Computed values

| Compound | Space group | System | Functional | Remark | Result |
|---|---|---|---|---|---|
| 4H-SiC | P63mc | interstitial Mo, 4H polytype, charge +3, spin 3/2, about C3v symmetry, nucleus: Si with 4 C at 1.88 to 1.91 Å, 3.69 Å from the atom with the most spin, mean of 3 alike | r²SCAN on HSE06 geometries | the ground state is unsure; the isotropic part lacks core polarization | isotropic hyperfine constant a(²⁹Si) -3.20 MHz; ²⁹Si dipolar hyperfine coupling T (A∥ = a_iso + 2T) -0.61 MHz |
| HfN | Fm-3m | C interstitial defect (C_i), most stable site, C taken from CH4 with release of H2 | PBEsol on rescaled r²SCAN geometries | not checked against measurements | dissolution energy neglecting zero-point vibrations 5.65 eV; ΔE_sol (with r2SCAN ZPE correction) 5.12 eV |